Relaxed structures from a DFT study of these cases:
- interstitial He in Ti2AlC (P63/mmc)
- a neutral Al vacancy in Ti2AlC (P63/mmc)
- He trapped at a vacancy of Al in Ti2AlC (P63/mmc)
- a neutral C vacancy in Ti2AlC (P63/mmc)
- He trapped at a vacancy of C in Ti2AlC (P63/mmc)
- a neutral Ti vacancy in Ti2AlC (P63/mmc); reconstructed, with one Al atom moved from its own site to a site of Ti
- He trapped at a vacancy of Ti in Ti2AlC (P63/mmc)
- He migration by the interstitial mechanism in Ti2AlC (P63/mmc)

They can include metastable forms, forms that only their symmetry keeps from distorting, and reference structures, such as a clean host or a free molecule. Many lattices were held, and may come from another functional. Learned potentials proposed many of the starting structures, and made any amorphous part.

A supercell (32 Al, 32 C, 1 He and 64 Ti atoms), relaxed in r2SCAN:
129
Lattice="6.1131 -10.5883 0 -6.1131 -10.5883 0 0 0 -13.7095" pbc="T T T"
C 0 -21.168 -13.708
C -1.52 -18.534 -13.707
C 1.52 -18.534 -13.707
C -1.526 -13.234 -13.705
C 1.526 -13.234 -13.705
C 0 -10.591 -13.705
Ti 0.002 -19.413 -12.555
Ti -1.534 -16.758 -12.57
Ti 1.534 -16.757 -12.57
Ti -3.066 -14.123 -12.581
Ti 3.066 -14.124 -12.582
Ti -4.583 -11.479 -12.569
Ti 4.583 -11.48 -12.57
Ti -3.049 -8.822 -12.569
Ti -0.001 -8.813 -12.582
Ti 3.049 -8.821 -12.57
Ti -1.532 -6.179 -12.564
Ti 1.532 -6.179 -12.564
Ti 0 -3.526 -12.563
Ti 0 -14.128 -12.545
Ti -1.538 -11.466 -12.546
Ti 1.537 -11.466 -12.546
Al 0 -17.089 -10.29
Al -1.63 -14.918 -10.282
Al 1.63 -14.919 -10.282
Al -3.039 -12.478 -10.282
Al 3.04 -12.481 -10.282
Al -0.001 -12.352 -10.283
Al -4.106 -9.98 -10.29
Al 4.098 -9.982 -10.289
Al -1.413 -9.655 -10.282
Al 1.408 -9.654 -10.282
Al -3.092 -7.077 -10.282
Al 3.091 -7.077 -10.282
Al -0.001 -7.04 -10.282
Al -1.512 -4.415 -10.283
Al 1.511 -4.415 -10.282
Al -0.001 -1.725 -10.282
He -0.008 -19.417 -10.014
Ti 0 -19.413 -8.028
Ti -1.534 -16.755 -7.998
Ti 1.534 -16.755 -7.998
Ti -3.065 -14.123 -7.985
Ti 0 -14.129 -8.022
Ti 3.066 -14.123 -7.985
Ti -4.58 -11.482 -7.998
Ti -1.537 -11.467 -8.02
Ti 1.538 -11.466 -8.021
Ti 4.58 -11.481 -7.999
Ti -3.046 -8.824 -7.999
Ti 0 -8.814 -7.984
Ti 3.046 -8.824 -7.998
Ti -1.533 -6.179 -8.002
Ti 1.532 -6.179 -8.002
Ti 0 -3.525 -8.003
C 0 -21.166 -6.864
C -1.519 -18.535 -6.864
C 1.519 -18.535 -6.864
C -1.526 -13.235 -6.861
C 1.526 -13.234 -6.861
C 0 -10.591 -6.861
C 0 -5.294 -6.854
C 0 -15.881 -6.845
C -3.055 -10.589 -6.845
C 3.056 -10.589 -6.845
C -1.528 -7.938 -6.84
C 1.528 -7.938 -6.84
C -3.053 -5.296 -6.84
C 3.053 -5.296 -6.84
C -1.526 -2.649 -6.839
C 1.526 -2.649 -6.84
Ti 0 -17.649 -5.705
Ti -1.526 -14.996 -5.7
Ti 1.526 -14.996 -5.7
Ti -3.052 -12.353 -5.7
Ti 0 -12.352 -5.716
Ti 3.052 -12.353 -5.7
Ti -4.586 -9.704 -5.706
Ti -1.526 -9.709 -5.7
Ti 1.526 -9.709 -5.7
Ti 4.587 -9.704 -5.706
Ti -3.063 -7.062 -5.697
Ti 0 -7.053 -5.694
Ti 3.063 -7.062 -5.697
Ti -1.523 -4.415 -5.694
Ti 1.523 -4.414 -5.695
Ti 0 -1.757 -5.698
Al 0 -19.413 -3.43
Al -1.522 -16.767 -3.428
Al 1.522 -16.767 -3.429
Al -3.056 -14.12 -3.428
Al 0 -14.107 -3.428
Al 3.056 -14.12 -3.428
Al -4.582 -11.468 -3.429
Al -1.518 -11.478 -3.428
Al 1.518 -11.478 -3.428
Al 4.581 -11.468 -3.429
Al -3.06 -8.83 -3.429
Al 0 -8.826 -3.428
Al 3.06 -8.83 -3.428
Al -1.531 -6.179 -3.429
Al 1.531 -6.179 -3.428
Al 0 -3.528 -3.428
Ti 0 -17.648 -1.154
Ti -1.526 -14.996 -1.157
Ti 1.526 -14.996 -1.157
Ti -3.052 -12.353 -1.157
Ti 3.052 -12.352 -1.156
Ti -4.586 -9.705 -1.154
Ti -1.526 -9.709 -1.157
Ti 1.526 -9.709 -1.156
Ti 4.586 -9.705 -1.154
Ti -3.062 -7.061 -1.161
Ti 0.001 -7.053 -1.163
Ti 3.062 -7.062 -1.16
Ti -1.523 -4.414 -1.162
Ti 1.523 -4.414 -1.162
Ti 0 -1.759 -1.161
Ti 0 -12.352 -1.14
C 0 -15.881 -0.012
C -3.055 -10.589 -0.012
C 3.055 -10.589 -0.011
C -1.528 -7.938 -0.016
C 1.528 -7.938 -0.016
C -3.053 -5.296 -0.017
C 0 -5.295 -0.002
C 3.053 -5.296 -0.016
C -1.525 -2.649 -0.017
C 1.525 -2.649 -0.017

A supercell (31 Al, 32 C, 1 He and 64 Ti atoms), relaxed in r2SCAN:
128
Lattice="6.1131 -10.5883 0 -6.1131 -10.5883 0 0 0 -13.7095" pbc="T T T"
C 1.526 -18.529 -13.697
C -0.001 -15.884 -13.697
C -0.001 -10.588 -13.706
C 4.585 -7.941 -13.697
Ti -0.001 -19.417 -12.551
Ti -1.533 -16.763 -12.551
Ti 1.531 -16.763 -12.551
Ti -3.061 -14.112 -12.563
Ti -0.001 -14.114 -12.553
Ti 3.059 -14.112 -12.563
Ti -4.582 -11.478 -12.563
Ti -1.532 -11.473 -12.559
Ti 1.531 -11.473 -12.559
Ti 4.58 -11.477 -12.563
Ti -3.055 -8.826 -12.553
Ti -0.001 -8.821 -12.559
Ti 3.053 -8.826 -12.553
Ti -1.522 -6.177 -12.563
Ti 1.52 -6.177 -12.563
Ti -0.001 -3.529 -12.59
Al -0.001 -17.647 -10.284
Al -1.538 -14.99 -10.282
Al 1.536 -14.99 -10.282
Al -3.06 -12.353 -10.282
Al 3.058 -12.353 -10.282
Al -0.001 -12.348 -10.282
Al -4.583 -9.717 -10.282
Al -1.525 -9.708 -10.282
Al 1.524 -9.708 -10.282
Al 4.581 -9.717 -10.282
Al -3.046 -7.054 -10.281
Al -0.001 -7.054 -10.281
Al 3.044 -7.054 -10.281
Al -1.517 -4.403 -10.28
Al 1.515 -4.403 -10.28
Al -0.001 -1.776 -10.281
Ti -0.001 -19.415 -8.015
Ti -1.531 -16.764 -8.015
Ti 1.529 -16.764 -8.015
Ti -3.062 -14.11 -7.999
Ti -0.001 -14.115 -8.01
Ti 3.06 -14.11 -7.999
Ti -4.581 -11.479 -8
Ti -1.531 -11.473 -8.005
Ti 1.529 -11.473 -8.005
Ti 4.58 -11.479 -8
Ti -3.055 -8.826 -8.01
Ti -0.001 -8.822 -8.006
Ti 3.053 -8.826 -8.01
Ti -1.52 -6.176 -7.999
Ti 1.518 -6.176 -7.999
Ti -0.001 -3.529 -7.968
C -0.001 -21.165 -6.863
C 1.526 -18.529 -6.867
C -3.047 -15.889 -6.862
C -0.001 -15.884 -6.867
C 3.046 -15.888 -6.862
C -1.528 -13.234 -6.854
C 1.527 -13.234 -6.854
C -3.056 -10.588 -6.854
C -0.001 -10.588 -6.858
C 3.054 -10.588 -6.854
C -1.528 -7.942 -6.855
C 1.527 -7.942 -6.855
C 4.585 -7.941 -6.867
C -0.001 -5.287 -6.81
C -1.523 -2.65 -6.811
C 1.522 -2.65 -6.81
Ti -0.001 -17.648 -5.715
Ti -1.519 -15.002 -5.711
Ti 1.517 -15.002 -5.711
Ti -3.051 -12.348 -5.689
Ti -0.001 -12.349 -5.707
Ti 3.049 -12.348 -5.689
Ti -4.582 -9.697 -5.709
Ti -1.526 -9.706 -5.706
Ti 1.525 -9.706 -5.706
Ti 4.58 -9.697 -5.709
Ti -3.063 -7.067 -5.709
Ti -0.001 -7.067 -5.689
Ti 3.061 -7.067 -5.709
Ti -1.592 -4.449 -5.708
Ti 1.59 -4.449 -5.708
Ti -0.001 -1.69 -5.708
He -0.002 -3.54 -4.436
Al -0.001 -19.4 -3.426
Al -1.517 -16.778 -3.426
Al 1.515 -16.778 -3.426
Al -3.01 -14.145 -3.422
Al -0.001 -14.118 -3.427
Al 3.009 -14.145 -3.422
Al -1.516 -11.459 -3.426
Al 1.514 -11.459 -3.426
Al -4.586 -11.421 -3.422
Al 4.584 -11.421 -3.422
Al -3.054 -8.828 -3.427
Al -0.001 -8.84 -3.426
Al 3.052 -8.827 -3.427
Al -1.573 -6.211 -3.421
Al 1.572 -6.211 -3.422
Ti -3.056 -12.351 -1.163
Ti 3.054 -12.351 -1.163
Ti -0.001 -7.061 -1.164
Ti -1.567 -4.434 -1.152
Ti 1.565 -4.434 -1.152
Ti -0.001 -1.72 -1.153
Ti -0.001 -17.648 -1.139
Ti -1.518 -15.002 -1.143
Ti 1.516 -15.001 -1.143
Ti -0.001 -12.349 -1.147
Ti -4.58 -9.696 -1.146
Ti -1.527 -9.706 -1.148
Ti 1.525 -9.706 -1.148
Ti 4.579 -9.696 -1.146
Ti -3.063 -7.069 -1.145
Ti 3.062 -7.069 -1.144
C -1.529 -13.235 -0.001
C 1.527 -13.235 -0.001
C -3.057 -10.588 0
C 3.055 -10.588 0
C -1.529 -7.941 0
C 1.527 -7.941 0.001
C -3.058 -5.295 0.001
C -0.001 -5.29 -0.034
C 3.056 -5.295 0.001
C -1.526 -2.649 -0.033
C 1.524 -2.649 -0.034
C -0.001 0 0.001

A supercell (32 Al, 31 C, 1 He and 64 Ti atoms), relaxed in r2SCAN:
128
Lattice="6.1131 -10.5883 0 -6.1131 -10.5883 0 0 0 -13.7095" pbc="T T T"
Ti -1.527 -16.769 -12.565
Ti 1.526 -16.769 -12.565
Ti -3.059 -14.114 -12.564
Ti -0.001 -14.118 -12.564
Ti 3.057 -14.114 -12.564
Ti -1.532 -11.47 -12.565
Ti 1.531 -11.47 -12.565
Ti -3.068 -8.83 -12.569
Ti 0 -8.826 -12.566
Ti 3.067 -8.83 -12.569
Ti -1.532 -6.175 -12.566
Ti 1.53 -6.175 -12.566
Ti -0.001 -3.514 -12.569
Ti -0.001 -19.316 -12.517
Ti -4.498 -11.519 -12.517
Ti 4.497 -11.518 -12.518
He 0.001 -0.001 -12.033
Al 0 -17.625 -10.28
Al -1.534 -15.002 -10.286
Al 1.534 -15.001 -10.286
Al -3.035 -12.365 -10.28
Al 3.034 -12.365 -10.28
Al 0 -12.344 -10.287
Al -1.521 -9.696 -10.285
Al 1.52 -9.696 -10.285
Al -3.047 -7.053 -10.284
Al -0.001 -7.06 -10.282
Al 3.046 -7.053 -10.284
Al -1.528 -4.418 -10.284
Al 1.527 -4.418 -10.284
Al -4.456 -9.629 -10.228
Al 4.456 -9.628 -10.228
Al -0.001 -1.911 -10.227
Ti -0.001 -19.41 -8.017
Ti -1.531 -16.768 -8.008
Ti 1.53 -16.768 -8.008
Ti -3.061 -14.118 -8.008
Ti -0.001 -14.118 -8.014
Ti 3.06 -14.118 -8.008
Ti -4.584 -11.472 -8.017
Ti -1.53 -11.467 -8.008
Ti 1.529 -11.467 -8.008
Ti 4.583 -11.472 -8.017
Ti -3.045 -8.816 -7.987
Ti 0 -8.819 -7.999
Ti 3.045 -8.817 -7.987
Ti -1.525 -6.179 -7.999
Ti 1.524 -6.179 -7.999
Ti 0 -3.543 -7.988
C 0 -15.882 -6.86
C -1.529 -13.235 -6.86
C 1.528 -13.235 -6.86
C -3.058 -10.588 -6.852
C 0 -10.588 -6.855
C 3.057 -10.588 -6.852
C -4.586 -7.941 -6.851
C 4.585 -7.941 -6.851
C -3.058 -5.294 -6.855
C 3.057 -5.294 -6.855
C -1.529 -2.646 -6.852
C 1.528 -2.646 -6.852
C 0 0 -6.87
C -1.524 -7.938 -6.84
C 1.523 -7.938 -6.84
C -0.001 -5.299 -6.84
Ti -0.001 -17.646 -5.707
Ti -1.528 -14.998 -5.709
Ti 1.527 -14.998 -5.709
Ti -3.057 -12.352 -5.707
Ti -0.001 -12.354 -5.709
Ti 3.056 -12.352 -5.707
Ti -4.589 -9.708 -5.706
Ti -1.527 -9.708 -5.698
Ti 1.526 -9.708 -5.698
Ti 4.588 -9.708 -5.706
Ti -3.059 -7.055 -5.698
Ti 0 -7.058 -5.69
Ti 3.058 -7.055 -5.698
Ti -1.532 -4.411 -5.699
Ti 1.531 -4.411 -5.699
Ti 0 -1.76 -5.707
Al -0.001 -19.42 -3.43
Al -1.526 -16.764 -3.429
Al 1.525 -16.764 -3.429
Al -3.054 -14.118 -3.43
Al -0.001 -14.117 -3.431
Al 3.053 -14.118 -3.43
Al -4.59 -11.468 -3.43
Al -1.528 -11.475 -3.43
Al 1.527 -11.475 -3.43
Al 4.589 -11.468 -3.431
Al -3.066 -8.831 -3.43
Al -0.001 -8.83 -3.425
Al 3.064 -8.831 -3.43
Al -1.533 -6.176 -3.426
Al 1.532 -6.176 -3.426
Al -0.001 -3.519 -3.43
Ti -0.001 -17.652 -1.161
Ti -1.531 -15.001 -1.154
Ti 1.53 -15.001 -1.154
Ti -3.06 -12.35 -1.162
Ti 3.059 -12.35 -1.162
Ti -0.001 -12.35 -1.155
Ti -4.562 -9.694 -1.178
Ti -1.536 -9.709 -1.154
Ti 1.535 -9.709 -1.154
Ti 4.561 -9.694 -1.178
Ti -3.063 -7.065 -1.154
Ti 0 -7.058 -1.154
Ti 3.062 -7.065 -1.154
Ti -1.528 -4.403 -1.154
Ti 1.527 -4.403 -1.154
Ti -0.001 -1.788 -1.179
C -1.521 -18.534 -0.011
C 1.52 -18.534 -0.011
C -0.001 -15.879 -0.007
C -4.584 -13.225 -0.011
C -1.525 -13.237 -0.006
C 1.525 -13.237 -0.007
C 4.583 -13.225 -0.011
C -3.064 -10.593 -0.011
C 0 -10.588 -0.006
C 3.063 -10.593 -0.011
C -1.527 -7.94 -0.005
C 1.526 -7.94 -0.005
C -3.057 -5.294 -0.006
C -0.001 -5.295 -0.004
C 3.056 -5.294 -0.006

A supercell (32 Al, 32 C, 1 He and 63 Ti atoms), relaxed in r2SCAN:
128
Lattice="6.1131 -10.5883 0 -6.1131 -10.5883 0 0 0 -13.7095" pbc="T T T"
C -0.001 -21.138 -13.684
C 1.526 -18.527 -13.696
C -0.001 -15.879 -13.695
C -0.001 -10.588 -13.705
C 4.585 -7.939 -13.696
Ti -3.05 -14.111 -12.558
Ti -0.001 -14.111 -12.554
Ti 3.047 -14.111 -12.558
Ti -4.595 -11.481 -12.563
Ti -1.535 -11.47 -12.56
Ti 1.532 -11.47 -12.56
Ti 4.592 -11.481 -12.563
Ti -3.054 -8.823 -12.553
Ti -0.001 -8.818 -12.558
Ti 3.051 -8.823 -12.553
Ti -1.521 -6.175 -12.564
Ti 1.518 -6.175 -12.564
Ti -0.001 -3.514 -12.597
Ti -0.001 -19.39 -12.538
Ti -1.532 -16.755 -12.55
Ti 1.529 -16.755 -12.55
Al -0.002 -17.637 -10.28
Al -1.534 -14.99 -10.281
Al 1.531 -14.99 -10.281
Al -3.064 -12.353 -10.284
Al 3.062 -12.353 -10.284
Al -0.002 -12.348 -10.285
Al -4.586 -9.717 -10.281
Al -1.527 -9.707 -10.283
Al 1.524 -9.707 -10.283
Al 4.583 -9.717 -10.281
Al -3.048 -7.054 -10.283
Al -0.002 -7.053 -10.283
Al 3.045 -7.054 -10.283
Al -1.516 -4.399 -10.283
Al 1.513 -4.399 -10.283
Al -0.001 -1.779 -10.283
Ti -0.001 -19.416 -8.014
Ti -1.532 -16.767 -8.014
Ti 1.529 -16.767 -8.014
Ti -3.062 -14.111 -8.001
Ti -0.002 -14.115 -8.011
Ti 3.059 -14.111 -8.001
Ti -4.582 -11.48 -7.999
Ti -1.533 -11.473 -8.003
Ti 1.53 -11.473 -8.003
Ti 4.579 -11.479 -7.999
Ti -3.056 -8.829 -8.007
Ti -0.001 -8.824 -8.003
Ti 3.053 -8.828 -8.007
Ti -1.52 -6.178 -7.999
Ti 1.518 -6.178 -7.999
Ti -0.001 -3.532 -7.969
C -0.001 -21.165 -6.863
C -3.049 -15.89 -6.862
C -0.001 -15.887 -6.868
C 3.046 -15.89 -6.863
C -1.529 -13.236 -6.855
C 1.526 -13.236 -6.855
C -3.058 -10.59 -6.851
C -0.001 -10.59 -6.855
C 3.055 -10.59 -6.851
C -4.588 -7.944 -6.864
C -1.53 -7.945 -6.853
C 1.527 -7.945 -6.853
C 4.585 -7.944 -6.864
C -0.001 -5.29 -6.81
C -1.526 -2.653 -6.813
C 1.523 -2.653 -6.813
Ti -0.001 -17.651 -5.711
Ti -1.518 -15.004 -5.712
Ti 1.515 -15.004 -5.712
Ti -3.051 -12.353 -5.686
Ti -0.001 -12.353 -5.705
Ti 3.048 -12.352 -5.686
Ti -4.585 -9.699 -5.701
Ti -1.529 -9.71 -5.701
Ti 1.526 -9.71 -5.701
Ti 4.582 -9.699 -5.701
Ti -3.064 -7.068 -5.708
Ti -0.002 -7.068 -5.688
Ti 3.061 -7.068 -5.708
Ti -1.593 -4.449 -5.707
Ti 1.59 -4.449 -5.707
Ti -0.001 -1.694 -5.726
He -0.003 -3.482 -4.406
Al -0.001 -19.387 -3.421
Al -1.515 -16.773 -3.425
Al 1.512 -16.774 -3.425
Al -2.992 -14.155 -3.426
Al 2.989 -14.154 -3.426
Al -0.001 -14.125 -3.427
Al -1.503 -11.458 -3.424
Al 1.501 -11.458 -3.424
Al -4.543 -11.406 -3.422
Al 4.54 -11.405 -3.422
Al -3.046 -8.814 -3.423
Al -0.001 -8.836 -3.422
Al 3.043 -8.814 -3.423
Al -1.57 -6.206 -3.423
Al 1.568 -6.207 -3.423
Ti -3.073 -12.35 -1.165
Ti 3.071 -12.35 -1.165
Ti -0.002 -7.056 -1.164
Ti -1.57 -4.433 -1.153
Ti 1.567 -4.433 -1.153
Ti -0.001 -17.636 -1.138
Ti -1.515 -15 -1.143
Ti 1.513 -15 -1.143
Ti -0.001 -12.348 -1.149
Ti -4.589 -9.694 -1.144
Ti -1.527 -9.703 -1.143
Ti 1.524 -9.703 -1.144
Ti 4.586 -9.694 -1.143
Ti -3.065 -7.064 -1.144
Ti 3.062 -7.064 -1.144
Al -0.002 -1.666 -1.103
C 3.057 -15.876 0
C -1.536 -13.229 -0.004
C 1.533 -13.229 -0.004
C -3.069 -10.591 -0.001
C 3.067 -10.591 -0.001
C -1.531 -7.938 0.001
C 1.528 -7.938 0.001
C -0.001 -5.275 -0.038
C 3.054 -5.288 0
C -1.527 -2.657 -0.031
C 1.524 -2.657 -0.031

A supercell (32 Al, 32 C, 1 He and 63 Ti atoms), relaxed in r2SCAN:
128
Lattice="6.1131 -10.5883 0 -6.1131 -10.5883 0 0 0 -13.7095" pbc="T T T"
C 1.524 -18.524 -13.707
C -0.005 -15.884 -13.696
C 3.05 -15.883 -13.692
C 4.534 -13.265 -13.659
C -1.527 -13.241 -13.707
C 1.524 -13.239 -13.692
C 0 -10.59 -13.707
C 3.062 -10.597 -13.708
C -1.53 -7.94 -13.707
C 1.529 -7.94 -13.707
Ti -0.009 -19.414 -12.568
Ti -1.534 -16.768 -12.557
Ti -3.064 -14.122 -12.567
Ti -4.6 -11.479 -12.615
Ti -1.538 -11.463 -12.567
Ti 4.59 -11.472 -12.554
Ti -3.054 -8.835 -12.567
Ti -0.003 -8.825 -12.556
Ti 3.058 -8.828 -12.562
Ti -1.528 -6.182 -12.551
Ti 1.524 -6.173 -12.561
Ti 0.002 -3.524 -12.555
Ti 1.518 -16.771 -12.548
Ti -0.011 -14.12 -12.548
Ti 3.029 -14.133 -12.53
Ti 1.524 -11.467 -12.55
Al -0.005 -17.657 -10.283
Al -1.54 -14.996 -10.284
Al 1.513 -15.007 -10.275
Al -3.074 -12.346 -10.291
Al -0.01 -12.346 -10.284
Al 3.064 -12.346 -10.279
Al -4.589 -9.722 -10.291
Al -1.532 -9.707 -10.284
Al 1.531 -9.701 -10.282
Al 4.589 -9.705 -10.284
Al -3.056 -7.071 -10.284
Al 0.004 -7.057 -10.282
Al 3.052 -7.061 -10.284
Al -1.519 -4.406 -10.279
Al 1.528 -4.405 -10.284
Al 0.017 -1.753 -10.286
Ti -0.001 -19.416 -8.003
Ti -1.529 -16.765 -8.011
Ti 1.531 -16.767 -8.011
Ti -3.06 -14.117 -8.004
Ti 0 -14.114 -8.011
Ti 3.063 -14.114 -8.011
Ti -4.58 -11.468 -7.98
Ti -1.529 -11.463 -8.002
Ti 1.533 -11.466 -8.008
Ti 4.59 -11.463 -8.003
Ti -3.051 -8.829 -8.002
Ti -0.001 -8.824 -8.003
Ti 3.062 -8.825 -8.003
Ti -1.523 -6.175 -8.008
Ti 1.53 -6.172 -8.003
Ti 0.009 -3.529 -8.003
C -1.526 -18.528 -6.855
C -3.055 -15.88 -6.856
C 0.004 -15.88 -6.866
C -1.526 -13.234 -6.856
C 1.534 -13.235 -6.864
C 0.003 -10.587 -6.854
C 3.06 -10.587 -6.851
C -4.582 -7.939 -6.856
C -1.525 -7.939 -6.855
C 1.53 -7.939 -6.856
C -3.053 -5.289 -6.864
C 0.003 -5.291 -6.853
C -1.524 -2.645 -6.855
C -4.579 -13.23 -6.829
C -6.106 -10.586 -6.828
C -3.057 -10.588 -6.822
Ti -0.003 -17.636 -5.708
Ti -1.52 -15.007 -5.71
Ti 1.532 -14.998 -5.712
Ti -3.018 -12.373 -5.703
Ti 0.015 -12.354 -5.713
Ti 3.054 -12.353 -5.702
Ti -4.583 -9.66 -5.702
Ti -1.525 -9.703 -5.69
Ti 1.532 -9.701 -5.703
Ti 4.59 -9.702 -5.69
Ti 0.004 -7.056 -5.703
Ti 3.058 -7.057 -5.706
Ti -3.049 -7.045 -5.71
Ti -1.529 -4.415 -5.7
Ti 1.533 -4.408 -5.69
Ti -0.028 -1.782 -5.72
Al -0.004 -19.354 -3.433
Al -1.528 -16.763 -3.429
Al 1.527 -16.752 -3.427
Al -3.007 -14.159 -3.434
Al 0.012 -14.132 -3.427
Al 3.032 -14.137 -3.42
Al -1.445 -11.495 -3.437
Al 1.526 -11.472 -3.422
Al 4.546 -11.478 -3.43
Al 0.022 -8.81 -3.424
Al 3.041 -8.811 -3.426
Al -3.036 -8.745 -3.437
Al -1.527 -6.18 -3.424
Al 1.529 -6.193 -3.427
Al -0.023 -3.568 -3.433
He -4.404 -11.376 -2.508
Ti -2.995 -12.385 -1.157
Ti -1.515 -9.697 -1.164
Ti 4.587 -9.725 -1.168
Ti -4.583 -9.634 -1.157
Ti 3.052 -7.059 -1.152
Ti 1.512 -4.399 -1.168
Ti -0.008 -17.636 -1.149
Ti -1.524 -15.011 -1.147
Ti 1.517 -15.006 -1.136
Ti 0.01 -12.357 -1.142
Ti 3.043 -12.364 -1.135
Ti 1.527 -9.704 -1.143
Ti -0.001 -7.059 -1.144
Ti -3.055 -7.047 -1.145
Ti -1.545 -4.419 -1.138
Al -0.143 -1.848 -1.066
C -4.586 -13.224 -0.051
C -6.104 -10.593 -0.052
C -3.07 -10.594 -0.055
C 4.581 -7.951 -0.008
C -0.005 -5.284 0.001
C 3.046 -5.291 -0.006
